First-principles data

Within DFT-PBEsol, GeSi3O8 (Pmmm) (-1% uniaxial strain along [001]) is found to have a longest center-to-vertex distance in the Ge coordination polyhedron of 1.871 Å and an average transverse strain of 0.100 %. Mg2SnGeO6 (Cm) (+1.6% isotropic strain within the (100) plane) was studied in DFT-PBEsol, where its longest center-to-vertex distance in the Ge coordination polyhedron equals 1.870 Å and its out-of-plane strain ε⊥ for the (100) orientation equals -1.594 %. Within DFT-PBE, Sn4Ge3 (C2/m) (at 4 GPa) is found to have a longest center-to-vertex distance in the Ge coordination polyhedron of 3.484 Å and a dilatation ΔV/V of -7.348 %. Ge5SSe2Te2 (Cm) (-4.5% isotropic strain within the (001) plane) was studied in DFT-PBEsol, where its longest center-to-vertex distance in the Ge coordination polyhedron equals 3.081 Å and its out-of-plane strain ε⊥ for the (001) orientation equals 5.931 %. Ni2GeSi (Pmc21) (+1.2% isotropic strain within the (001) plane) was studied in DFT-PBEsol, where its longest center-to-vertex distance in the Ge coordination polyhedron equals 2.423 Å and its out-of-plane strain ε⊥ for the (001) orientation equals -1.024 %. Within DFT-PBE, ZrGe3O8 (C222) (+0.5% isotropic strain within the (001) plane) is found to have a longest center-to-vertex distance in the Ge coordination polyhedron of 2.014 Å and an out-of-plane strain ε⊥ for the (001) orientation of -0.511 %. Within DFT-PBE, Ge2N2O (Cmc21) (uniaxial [001] strain of +2.4%) is found to have a longest center-to-vertex distance in the Ge coordination polyhedron of 1.857 Å and an average transverse strain of -0.272 %. Within DFT-PBEsol, Y2Al2GeSi (Amm2) (at 4 GPa) is found to have a longest center-to-vertex distance in the Ge coordination polyhedron of 2.990 Å and a dilatation ΔV/V of -3.943 %. Within DFT-PBEsol, SnGeSi4 (Imm2) (+0.5% biaxial strain in the (001) plane) is found to have a longest center-to-vertex distance in the Ge coordination polyhedron of 2.426 Å and an out-of-plane strain ε⊥ for the (001) orientation of -0.416 %. SiGe (Cc) (-2% isotropic strain within the (010) plane) was studied in DFT-PBEsol, where its longest center-to-vertex distance in the Ge coordination polyhedron equals 2.444 Å and its out-of-plane strain ε⊥ for the (010) orientation equals 1.103 %. Within DFT-PBE, IrPtGe2 (Pmc21) (-1.2% biaxial strain in the (010) plane) is found to have a longest center-to-vertex distance in the Ge coordination polyhedron of 2.987 Å and an out-of-plane strain ε⊥ for the (010) orientation of 1.298 %. RuGe2 (Cmce) (-1% isotropic strain within the (001) plane) was studied in DFT-r2SCAN, where its longest center-to-vertex distance in the Ge coordination polyhedron equals 3.035 Å and its out-of-plane strain ε⊥ for the (001) orientation equals 1.473 %. MnMoGe2 (P21) (-1% biaxial strain in the (001) plane) was studied in DFT-PBE, where its longest center-to-vertex distance in the Ge coordination polyhedron equals 3.123 Å and its out-of-plane strain ε⊥ for the (001) orientation equals 0.694 %. Within DFT-PBEsol, SnGeSe4 (P21/c) (-0.8% uniaxial strain along [010]) is found to have a longest center-to-vertex distance in the Ge coordination polyhedron of 2.792 Å and an average transverse strain of 0.202 %. Within DFT-PBEsol, TiTaGe2 (Pmm2) (+2% isotropic strain within the (100) plane) is found to have a longest center-to-vertex distance in the Ge coordination polyhedron of 3.050 Å and an out-of-plane strain ε⊥ for the (100) orientation of -1.780 %. Within rev-vdW-DF2, Ge8SSe7 (Pm) (+1.5% isotropic strain within the (001) plane) is found to have a longest center-to-vertex distance in the Ge coordination polyhedron of 2.621 Å and an out-of-plane strain ε⊥ for the (001) orientation of -0.564 %. Within DFT-PBEsol, Si4CGe3 (Amm2) (uniaxial [100] strain of +3%) is found to have a longest center-to-vertex distance in the Ge coordination polyhedron of 2.442 Å. Sn2SiGe3 (Cm) (uniaxial [010] strain of +1%) was studied in DFT-r2SCAN, where its longest center-to-vertex distance in the Ge coordination polyhedron equals 2.693 Å and its average transverse strain equals -0.198 %. GeSi2O6 (C2) (+0.8% biaxial strain in the (001) plane) was studied in DFT-PBE, where its longest center-to-vertex distance in the Ge coordination polyhedron equals 1.754 Å and its out-of-plane strain ε⊥ for the (001) orientation equals -0.325 %. Within DFT-PBE, YInGeSiO7 (P1) is found to have a longest center-to-vertex distance in the Ge coordination polyhedron of 1.774 Å. Pt2NiGe2 (Amm2) (uniaxial [100] strain of +1%) was studied in DFT-PBE, where its longest center-to-vertex distance in the Ge coordination polyhedron equals 2.730 Å and its average transverse strain equals -0.511 %. GeSi5N8 (Pm) (-3.6% isotropic strain within the (001) plane) was studied in DFT-PBE, where its longest center-to-vertex distance in the Ge coordination polyhedron equals 1.827 Å and its out-of-plane strain ε⊥ for the (001) orientation equals 2.570 %. Within DFT-PBE, Pt3NiGeSi3 (Pm) (at 8 GPa) is found to have a longest center-to-vertex distance in the Ge coordination polyhedron of 2.747 Å and a dilatation ΔV/V of -4.301 %. Within DFT-PBEsol, VW3Ge2Si6 (Cm) (+2% isotropic strain within the (100) plane) is found to have a longest center-to-vertex distance in the Ge coordination polyhedron of 2.736 Å and an out-of-plane strain ε⊥ for the (100) orientation of -0.743 %. Ge2STe (Cm) (-4.5% uniaxial strain along [010]) was studied in DFT-PBEsol, where its longest center-to-vertex distance in the Ge coordination polyhedron equals 3.091 Å and its average transverse strain equals 1.629 %. Within DFT-PBEsol, GeSiN2O (Cc) (+1% uniaxial strain along [010]) is found to have a longest center-to-vertex distance in the Ge coordination polyhedron of 1.836 Å and an average transverse strain of -0.135 %. Within DFT-PBEsol, CoNi3GeSi3 (Pm) (-1% isotropic strain within the (001) plane) is found to have a longest center-to-vertex distance in the Ge coordination polyhedron of 2.637 Å and an out-of-plane strain ε⊥ for the (001) orientation of 1.000 %. NbIrGe (Pnma) was studied in DFT-PBE, where its longest center-to-vertex distance in the Ge coordination polyhedron equals 2.826 Å. GeSi5 (Imm2) was studied in DFT-PBEsol, where its longest center-to-vertex distance in the Ge coordination polyhedron equals 2.408 Å. Pt2Pd2GeSi3 (Pm) (-3% isotropic strain within the (001) plane) was studied in DFT (LDA), where its longest center-to-vertex distance in the Ge coordination polyhedron equals 2.754 Å and its out-of-plane strain ε⊥ for the (001) orientation equals 3.582 %. Ge4S2SeTe (Pm) (+1% isotropic strain within the (001) plane) was studied in rev-vdW-DF2, where its longest center-to-vertex distance in the Ge coordination polyhedron equals 2.621 Å and its out-of-plane strain ε⊥ for the (001) orientation equals -0.497 %. Within rev-vdW-DF2, Ge4SSe3 (P21) (uniaxial [010] strain of -1.2%) is found to have a longest center-to-vertex distance in the Ge coordination polyhedron of 2.625 Å and an average transverse strain of 0.347 %.